Computed values

Crystal  Symmetry  Method  Formation energy [eV/atom]
YSc₂In₃N₆  Cm  SevenNet-0 (machine-learned potential)  -0.8